Nd2AlGe6 (C2/m), (110) surface, ending in 2 Ge over Ge
functional: r2SCAN
surface energy σ: 0.95 J m⁻²

CrNbO$_4$ (C2/m), (001) surface plane, outermost layer 2 O, subsurface Cr
functional: r²SCAN+U
surface energy σ: 1.00 J m⁻²

B (Pnnm), (011) surface, ending in B over B, B and B
functional: r2SCAN
surface energy σ: 2.59 J m⁻²

Ag$_2$Ni$_2$AsO$_6$ (C2/m), (001) surface plane, outermost layer half a plane of Ag, subsurface 3 O
functional: r2SCAN
surface energy σ: 0.96 J m⁻²

NbPt$_3$ (Pmmn), (100) surface plane, outermost layer NbPt$_3$, subsurface NbPt$_3$
functional: r2SCAN
surface energy σ: 1.95 J m⁻²

BaGe$_7$P$_{12}$ (R-3), (11-20) surface plane, outermost layer half a plane of BaGe, subsurface P
functional: r2SCAN
surface energy σ: 0.83 J m⁻²

LiPd$_2$Tl (I4/mmm), (001) surface plane, outermost layer half a plane of LiTl, subsurface 2 Pd
functional: r2SCAN
surface energy σ: 1.16 J m⁻²

Ti2GeN (P63/mmc), (10-11) surface, ending in half a plane of N over Ge
functional: r2SCAN
surface energy σ: 1.69 J m⁻²

Na$_2$Ti$_2$Sb$_2$O (I4/mmm), (001) surface plane, outermost layer Na, subsurface Sb
functional: r2SCAN
surface energy σ: 0.24 J m⁻²

ScInW$_2$O$_8$ (P-3m1), (01-12) surface plane, outermost layer O, subsurface O
functional: r²SCAN+U
surface energy σ: 0.29 J m⁻²

YTi$_2$O$_5$ (Pmmn), (021) surface plane, outermost layer O (out of TiO), subsurface O, Ti (out of TiO) and O
functional: r2SCAN
surface energy σ: 1.10 J m⁻²

NASICON-type BaZr$_4$(PO$_4$)$_6$, (0001) surface plane, outermost layer Zr, subsurface 3 O
functional: r2SCAN
surface energy σ: 0.94 J m⁻²

CoBe$_5$ (F-43m), (100) surface plane, outermost layer half a plane of Be, subsurface 2 Be
functional: r2SCAN
surface energy σ: 2.66 J m⁻²

In$_2$BP$_3$O$_{12}$ (P6$_3$/m), (10-11) surface plane, outermost layer half a plane of O, subsurface P
functional: r2SCAN
surface energy σ: 1.09 J m⁻²

CaBi$_2$O$_4$ (C2/c), (110) surface plane, outermost layer Bi, subsurface CaO$_3$
functional: r2SCAN
surface energy σ: 0.31 J m⁻²

SrCu$_4$Sn$_2$ (I4/mcm), (101) surface plane, outermost layer Cu, subsurface Sn
functional: r2SCAN
surface energy σ: 0.97 J m⁻²

Rb$_3$Au$_7$ (Cmmm), (001) surface plane, outermost layer half a plane of Rb$_2$Au, subsurface 2 Au
functional: r2SCAN
surface energy σ: 0.53 J m⁻²

Nd$_3$BeCrS$_7$ (P6$_3$), (10-10) surface plane, outermost layer Nd, subsurface S, S and BeS
functional: r2SCAN
surface energy σ: 0.91 J m⁻²

LiGaBr$_4$ (P2$_1$/c), (010) surface plane, outermost layer 2 Br (out of GaBr$_3$), subsurface GaBr (out of GaBr$_3$), Br, Li, Li, Br and GaBr$_3$
functional: r²SCAN+rVV10
surface energy σ: 0.13 J m⁻²

CaSn$_2$O$_5$ (P-1), (110) surface plane, outermost layer O, subsurface 2 O
functional: r2SCAN
surface energy σ: 0.96 J m⁻²

GdCuGe (P6$_3$/mmc), (10-12) surface plane, outermost layer CuGe, subsurface 2 Gd
functional: r2SCAN
surface energy σ: 1.27 J m⁻²

Ru2CrSn (Fm-3m), (100) surface, ending in half a plane of Ru over CrSn
functional: r2SCAN
surface energy σ: 2.75 J m⁻²

TmNiB$_4$ (Pbam), (100) surface plane, outermost layer B (out of TmNiB$_2$), subsurface B, TmNiB (out of TmNiB$_2$) and B
functional: r2SCAN
surface energy σ: 2.88 J m⁻²

BaPdAs$_2$ (Cmcm), (001) surface plane, outermost layer BaPdAs$_2$, subsurface BaPdAs$_2$
functional: r2SCAN
surface energy σ: 0.63 J m⁻²

La$_2$ZnTiO$_6$ (P2$_1$/c), (10-1) surface plane, outermost layer O, subsurface O and O
functional: r2SCAN
surface energy σ: 1.22 J m⁻²

PbGaO(BO$_3$) (Pnma), (101) surface plane, outermost layer O, subsurface B, Pb, 2 O, Pb and O
functional: r2SCAN
surface energy σ: 0.73 J m⁻²

MnZr$_2$Se$_4$ (C2/m), (201) surface plane, outermost layer Se, subsurface Zr
functional: r2SCAN
surface energy σ: 0.51 J m⁻²

YB$_2$C$_2$ (P4/mbm), (100) surface plane, outermost layer half a plane of Y, subsurface B
functional: r2SCAN
surface energy σ: 2.31 J m⁻²

ScTi4N5 (Immm), (011) surface, ending in half a plane of Sc over N
functional: r2SCAN
surface energy σ: 2.12 J m⁻²

Mg$_3$CdS$_4$ (P-43m), (210) surface plane, outermost layer half a plane of Mg, subsurface 2 S
functional: r2SCAN
surface energy σ: 0.86 J m⁻²

BaNi$_2$V$_2$O$_8$ (R-3), (01-15) surface plane, outermost layer O, subsurface 2 O
functional: r²SCAN+U
surface energy σ: 0.80 J m⁻²

MnNi3Al2 (P-3m1), (0001) surface, ending in half a plane of Ni over Al
functional: r2SCAN
surface energy σ: 2.12 J m⁻²